Simulation summary

Q: What does LDA give for the (100) face of IrNiSi₂ [Pmn2₁, #31] (5.2 Å slab) (remark: doubtful: it includes the strain energy of another functional's geometry)?
A: The specific surface energy is 2.25 J m⁻².

Q: What does SevenNet-0 (machine-learned potential) give for the (11-20) face of ferroelectric LiNbO₃ [R3c, #161] (5.1 Å slab)?
A: The specific surface energy is 0.76 J m⁻².